Relaxed structures from a DFT study of the etch step (*O)SiF3 + NF3(g) → *ONF2 + SiF4(g) (NF3 breaking the last Si-O back bond; once the site has reacted with 1 HF) on amorphous SiO2 with 4.1 F per nm²

They can include metastable forms, forms that only their symmetry keeps from distorting, and reference structures, such as a clean host or a free molecule. Many lattices were held, and may come from another functional. Learned potentials proposed many of the starting structures, and made any amorphous part.

A slab (6 F, 7 H, 1 N, 54 O and 28 Si atoms), relaxed in r2SCAN+rVV10 with the first 34 atoms held:
96
Lattice="12.0481 0 0 -0.1842 12.0409 0 0 0 27.5" pbc="T T F"
H 6.495 8.504 6
H 1.397 2.37 6.221
H 5.891 4.253 6.189
H 11.44 11.547 6.235
O 0.269 11.591 6.618
O 0.771 2.226 6.933
O 8.161 3.645 7.092
H 10.633 4.226 7.212
Si 6.606 3.958 7.436
Si 6.571 8.685 7.449
Si 0.771 0.764 7.654
O 7.192 10.182 7.743
H 2.94 4.14 7.884
Si 9.444 3.98 8.027
O 5.941 2.668 8.148
O 7.549 7.546 8.092
O 5.076 8.57 8.086
O 2.237 0.405 8.21
O 6.488 5.182 8.481
O 9.145 0.083 8.704
O 11.695 0.874 8.784
O 9.067 5.368 8.81
O 3.884 10.753 8.875
O 9.703 2.679 8.951
Si 7.654 6.183 8.968
Si 7.948 10.878 9
Si 3.326 0.06 9.347
Si 10.2 1.178 9.301
Si 4.285 9.267 9.312
O 8.806 9.659 9.647
O 2.968 8.441 9.835
O 6.863 11.426 10.101
O 5.329 9.28 10.562
O 2.308 11.819 10.685
Si 3.016 4.295 9.332
O 2.99 5.889 9.482
O 4.469 1.166 9.662
Si 5.362 2.516 9.662
O 4.389 3.753 9.991
O 1.815 3.572 10.15
O 7.269 6.471 10.495
Si 2.839 7.029 10.586
O 6.544 2.616 10.785
O 10.356 1.108 10.904
Si 9.17 9.446 11.224
O 1.387 6.802 11.295
O 11.736 3.303 11.548
O 10.653 9.977 11.53
O 4.113 7.041 11.598
Si 1.308 3.31 11.668
O 8.994 7.92 11.688
Si 7.117 11.496 11.71
O 9.057 3.212 11.766
Si 10.47 2.377 11.907
Si 4.989 8.388 11.925
O 7.996 0.871 12.038
Si 7.624 2.439 11.973
Si 7.655 7.034 11.962
Si 1.992 0.273 12.136
O 8.136 10.328 12.1
O 1.933 1.908 12.223
O 0.317 11.77 12.353
O 6.411 7.925 12.531
O 1.71 4.578 12.634
O 5.867 11.411 12.744
H 8.591 5.195 12.807
Si 1.178 6.117 12.756
Si 11.397 10.579 12.828
O 4.035 9.271 12.887
O 7.909 5.845 13.009
O 2.748 11.611 13.255
O 10.723 1.859 13.406
O 11.718 6.091 13.415
O 0.202 9.335 13.418
O 7.148 2.823 13.473
O 1.941 7.184 13.73
O 10.354 11.273 13.876
Si 3.384 10.291 13.962
Si 1.167 8.474 14.391
F 9.2 8.519 14.417
Si 5.911 11.431 14.389
Si 10.279 0.723 14.461
Si 7.402 1.953 14.827
O 8.761 1.076 14.866
O 2.305 9.498 14.886
F 7.134 10.572 14.873
O 4.553 10.791 14.946
O 6.202 0.887 14.963
Si 11.433 6.422 14.992
O 9.803 6.554 15.231
O 0.166 7.759 15.472
N 9.305 7.763 15.645
F 11.176 0.878 15.742
F 11.864 5.174 15.838
F 7.977 7.458 15.868
F 7.383 2.951 16.031

A slab (6 F, 7 H, 1 N, 54 O and 28 Si atoms), relaxed in r2SCAN+rVV10 with the first 34 atoms held:
96
Lattice="12.0481 0 0 -0.1842 12.0409 0 0 0 27.5" pbc="T T F"
H 6.495 8.504 6
H 1.397 2.37 6.221
H 5.891 4.253 6.189
H 11.44 11.547 6.236
O 0.269 11.59 6.618
O 0.771 2.226 6.933
O 8.161 3.645 7.092
H 10.634 4.226 7.212
Si 6.606 3.958 7.436
Si 6.571 8.685 7.449
Si 0.771 0.764 7.654
O 7.192 10.182 7.744
H 2.94 4.14 7.884
Si 9.444 3.98 8.027
O 5.941 2.668 8.148
O 7.549 7.546 8.092
O 5.076 8.57 8.086
O 2.237 0.405 8.21
O 6.488 5.182 8.481
O 9.145 0.083 8.704
O 11.695 0.874 8.784
O 9.067 5.368 8.81
O 3.884 10.753 8.875
O 9.703 2.679 8.951
Si 7.654 6.183 8.968
Si 7.948 10.878 9
Si 3.326 0.06 9.346
Si 10.2 1.178 9.301
Si 4.285 9.267 9.312
O 8.806 9.659 9.647
O 2.968 8.441 9.835
O 6.863 11.426 10.101
O 5.329 9.28 10.562
O 2.308 11.819 10.685
Si 3.018 4.297 9.33
O 3.004 5.892 9.475
O 4.47 1.166 9.663
Si 5.363 2.517 9.664
O 4.387 3.752 9.991
O 1.815 3.586 10.155
O 7.271 6.494 10.492
Si 2.846 7.027 10.581
O 6.538 2.627 10.789
O 10.36 1.087 10.902
Si 9.159 9.449 11.23
O 1.394 6.798 11.285
O 11.737 3.285 11.542
O 10.652 9.963 11.523
O 4.116 7.044 11.601
O 9.067 3.19 11.731
Si 1.303 3.311 11.668
Si 7.111 11.51 11.708
O 8.971 7.938 11.752
Si 10.464 2.365 11.9
Si 4.977 8.401 11.926
O 7.973 0.885 12.05
Si 7.631 2.466 11.972
Si 7.629 7.036 11.965
Si 1.989 0.278 12.133
O 8.141 10.351 12.101
O 1.938 1.911 12.222
O 0.314 11.771 12.346
O 6.4 7.958 12.542
O 1.691 4.578 12.644
Si 1.176 6.122 12.746
O 5.854 11.404 12.735
Si 11.399 10.576 12.813
O 7.856 5.75 12.895
O 4.011 9.279 12.88
O 2.737 11.62 13.262
O 10.722 1.84 13.399
O 11.701 6.122 13.368
O 0.208 9.331 13.403
O 7.16 2.84 13.479
O 1.942 7.18 13.725
H 7.819 5.842 13.853
O 10.352 11.249 13.871
Si 3.374 10.299 13.962
Si 1.173 8.473 14.383
Si 5.901 11.44 14.377
Si 10.276 0.706 14.451
O 9.692 7.081 14.726
Si 7.409 1.952 14.818
O 6.197 0.896 14.949
O 8.759 1.061 14.864
Si 11.271 6.563 14.868
O 2.302 9.499 14.891
F 7.128 10.585 14.865
O 4.549 10.795 14.943
O 0.154 7.757 15.448
F 11.173 0.848 15.735
F 7.958 6.336 15.823
F 8.426 8.452 15.798
F 11.291 5.346 15.853
N 9.075 7.236 15.938
F 7.394 2.944 16.03

A slab (6 F, 7 H, 1 N, 54 O and 28 Si atoms), relaxed in r2SCAN+rVV10 with the first 34 atoms held:
96
Lattice="12.0481 0 0 -0.1842 12.0409 0 0 0 27.5" pbc="T T F"
H 6.495 8.504 6
H 1.397 2.37 6.221
H 5.891 4.253 6.189
H 11.44 11.547 6.235
O 0.269 11.591 6.618
O 0.771 2.226 6.933
O 8.161 3.645 7.092
H 10.633 4.226 7.212
Si 6.606 3.958 7.436
Si 6.571 8.685 7.449
Si 0.771 0.764 7.654
O 7.192 10.182 7.743
H 2.94 4.14 7.884
Si 9.444 3.98 8.027
O 5.941 2.668 8.148
O 7.549 7.546 8.092
O 5.076 8.57 8.086
O 2.237 0.405 8.21
O 6.488 5.182 8.481
O 9.145 0.083 8.704
O 11.695 0.874 8.784
O 9.067 5.368 8.81
O 3.884 10.753 8.875
O 9.703 2.679 8.951
Si 7.654 6.183 8.968
Si 7.948 10.878 9
Si 3.326 0.06 9.347
Si 10.2 1.178 9.301
Si 4.285 9.267 9.312
O 8.806 9.659 9.647
O 2.968 8.441 9.835
O 6.863 11.426 10.101
O 5.329 9.28 10.562
O 2.308 11.819 10.685
Si 3.013 4.296 9.33
O 2.99 5.89 9.476
O 4.47 1.166 9.662
Si 5.36 2.518 9.662
O 4.386 3.753 9.99
O 1.81 3.573 10.146
O 7.289 6.489 10.495
Si 2.836 7.027 10.583
O 6.541 2.625 10.786
O 10.349 1.11 10.904
Si 9.171 9.464 11.227
O 1.381 6.799 11.282
O 11.735 3.297 11.548
O 10.652 10.006 11.517
O 4.113 7.037 11.593
Si 1.308 3.311 11.667
O 9.001 7.949 11.738
Si 7.109 11.503 11.709
O 9.054 3.217 11.767
Si 10.465 2.378 11.91
Si 4.989 8.383 11.924
O 7.986 0.878 12.04
Si 7.618 2.446 11.978
Si 7.667 7.041 11.965
Si 1.997 0.278 12.137
O 8.135 10.342 12.101
O 1.944 1.913 12.22
O 0.317 11.791 12.358
O 6.411 7.916 12.533
O 1.706 4.581 12.627
H 8.594 5.163 12.732
Si 1.164 6.117 12.744
O 5.855 11.409 12.736
Si 11.396 10.598 12.822
O 4.034 9.264 12.886
O 7.956 5.839 12.988
O 2.749 11.607 13.252
O 10.715 1.859 13.408
O 11.702 6.088 13.401
O 0.191 9.346 13.405
O 7.144 2.83 13.478
O 1.925 7.187 13.715
O 10.347 11.274 13.876
Si 3.378 10.283 13.96
Si 1.148 8.474 14.38
Si 5.902 11.428 14.382
Si 10.27 0.726 14.465
Si 7.391 1.954 14.83
O 8.751 1.077 14.867
O 2.292 9.493 14.877
F 7.133 10.572 14.857
O 4.55 10.781 14.943
O 6.191 0.884 14.951
Si 11.487 6.363 15.006
O 9.902 6.517 15.431
O 0.14 7.759 15.447
N 9.162 5.351 15.591
F 11.166 0.875 15.746
F 0.068 5.143 15.769
F 7.903 5.858 15.83
F 7.353 2.935 16.045
F 9.521 4.905 16.891
